Calculated properties

hafnium tantalum germanide HfTa2Ge2 in P4/mbm, +2% uniaxial strain along [110]
functional: DFT (r2SCAN)
mean transverse normal strain: -0.538 %